3C-SiC [F-43m], Cu on Si's site, 3C polytype, charge 0, spin 3/2, about Td symmetry, nucleus: Si with 4 C at 1.86 to 1.89 Å, 3.09 Å from the atom with the most spin, mean of 12 alike / PBEsol on HSE06 geometries / net spin on the atom (in its Voronoi cell) 0.017 electrons
monoclinic hafnia [P21/c, No. 14], Ca at the Hf position paired with Nb at the Hf position, charge 0, spin 1/2, about C1 symmetry, nucleus: Hf with 7 O at 2.04 to 2.25 Å, 3.79 Å from the atom with the most spin / HSE06 (remark: this charge is never the stable one) / net spin on the atom (in its Voronoi cell) -0.001 electrons / net d spin on the atom (in its PAW sphere) -0.001 electrons